Computed values

crystal  symmetry  theory  result
GaPuO3  Pnma  r2SCAN+U  E_hull 38 meV per atom; crystal density 10.41 g/cm3
orthorhombic V12CrSi3  Pmmm  r2SCAN meta-GGA  volume 13 Å^3/atom
triclinic C18H34MgN4O14  P-1  r2SCAN+rVV10  E_hull 88 meV per atom; cohesive energy 4.59 eV/atom; crystal density 1.49 g/cm3
monoclinic BiGaAl2S6  C2/c  r2SCAN+rVV10  effective mass of holes in a direction inclined at 2° to [10−1] 1.2 m_e; hole mass 25° off the ab-plane normal 4.0 m_e; hole effective mass along [010] 5.0 m_e